Si0.5Ge0.5(100)-(2×1), with one H on each dimer atom, then modified (added HCl: 1.6 per nm²), recoil ejection of GeH2 from the surface, kick along the outward normal to the group GeH2 as a whole, which has 1 Ge-Ge and 1 Ge-Si bonds to the surface and whose Ge lies 1.82 Å below the highest atom, 1.22 nm² cell at 0 K / r²SCAN / length of its Ge-Ge bond to the surface (before the kick) 2.43 Å / pre-recoil Ge–Si bond distance between the kicked species and the surface 2.39 angstrom / mean Ge-H bond length within the group (before the kick) 1.54 Å / net Bader charge on the group before the kick -0.07 e